Computed values

1. reconstructed clean monoclinic HfO₂(001) in which each replaced O then gave way to 2 Cl, at 0.9 per nm², recoil ejection of HfCl from the surface, kick along the outward normal to the group HfCl as a whole, which has 4 Hf-O bonds to the surface and whose Hf lies 1.77 Å below the highest atom, 1.06 nm² cell at 0 K, one trajectory after a recoil of 20.65 eV, the departing fragment being the kicked atoms with any ligands that hung on them, less any that have broken away: r²SCAN molecular dynamics (remark: may be off, as the trajectory didn't conserve energy well) fragment magnetic moment from atomic-sphere integration, t = 117.64 fs 0.00 Bohr magnetons, fragment magnetic moment from atomic-sphere integration, t = 144.55 fs 0.00 Bohr magnetons, fragment magnetic moment from atomic-sphere integration, t = 177.55 fs 0.00 Bohr magnetons, fragment magnetic moment from atomic-sphere integration, t = 222.55 fs 0.02 Bohr magnetons, fragment magnetic moment from atomic-sphere integration, t = 273.54 fs 0.09 Bohr magnetons